1. amorphous In-Ga-Zn oxide (In:Ga:Zn = 5:1:6), Zn atom (bonded to 5 O; to 4 O without the defect; 3.63 Å from the defect) at an O vacancy holding one H (charge -1; as H on metal; the missing O was bonded to 2 In and 2 Zn; nearest metals In at 1.6 Å, In at 1.9 Å, In at 2.5 Å, Zn at 2.5 Å and Zn at 2.8 Å): r2SCAN meta-GGA (remark: not checked against measurements; a learned potential made the glass; it may ionize in a larger cell; metals trap two of the electrons, and in HSE06 such forms are almost never as stable as charge +1; includes a lasting rearrangement of the glass; without the cell's charged background, about 0.2 eV higher per unit of positive charge; with the core hole its sign may differ) Zn 1s XPS binding energy shift (initial-state approximation) referenced to the mean of all Zn sites in the defect-free film 0.00 eV, initial-state ΔBE(Zn 1s) vs. the same atom without the defect -0.54 eV
2. monoclinic ZrO2, carbon on the oxygen site (C_O), charge +3, spin 1/2, on the O site with 3 Zr at a mean 2.09 Å, about C1 symmetry, nucleus: Zr with 6 O at 2.06 to 2.21 Å and 1 C at 2.33 Å, 2.33 Å from the atom with the most spin: HSE06 hybrid DFT (remark: the isotropic part lacks core polarization) b(⁹¹Zr) (axial hf coupling, A∥ = a + 2b) -11.7 MHz
3. Si(OEt)4 adsorbed on Si(110), with one H on each top Si atom, coverage 0.80 per nm², intact: r2SCAN+rVV10 net atoms-in-molecules (Bader) charge on the adsorbate -0.03 e, vacuum level shift upon adsorption -0.19 eV
4. c-In2O3, complex of carbon on the oxygen site and fluorine on the oxygen site (C_O–F_O), global-minimum configuration found for each charge state: HSE06 hybrid DFT (remark: its two charges lie on unlike sites or axes; not checked against measurements) (+/−) thermodynamic transition level above the valence band edge 2.54 eV, shift per unit pressure of the (+1/-1) defect level measured from the valence band edge, ET − EV 11 meV/GPa, pressure coefficient of the (+1/-1) transition level relative to the conduction band, as depth below the CBM 26 meV/GPa